Computed values

- K2NiF4-type O4Sr2V, -0.5% equibiaxial strain in (100): OFR2 magnetization M 0.13 Bohr magnetons per atom
- HfLaNbO6 [P312]: r²SCAN ΔHf -3.57 eV per atom
- CdCoFe [P3m1]: r²SCAN calculated E_gap 0.00 eV
- BaTiO3 [Amm2], +1.8% shear strain between [001] and [010]: SevenNet-l3i5 (machine-learned potential) E_strained − E_unstrained 0.220 meV/atom, shear stress 0.288 GPa